Computed values

Crystal	Case	Method	Remark	Result
InGaZnO4 (amorphous, low density, 4.75 g/cm³)	In atom (bonded to 5 O; 2.96 Å from the defect) at interstitial H (charge +1; as a hydroxyl; nearest metals In at 2.6 Å, In at 2.6 Å, In at 3.0 Å, Ga at 3.0 Å and Zn at 3.3 Å)	LAK on r2SCAN geometries	such values missed their lab check, which had only other elements; a learned potential made the glass	nuclear quadrupole interaction constant C_Q(¹¹⁵In) 252 MHz
methylated a-SiO2 representing SiOCH, with surface densities of 2.8 nm⁻² for Si-CH3 and 1.4 nm⁻² for OH	MoCl5 adsorbed, in-plane cell area 1.45 nm²	rev-vdW-DF2//r2SCAN+rVV10	not checked against measurements; one patch of a glass that a learned potential made; the slab may have a lower form	non-dissociative adsorption energy (negative if bound) -0.65 eV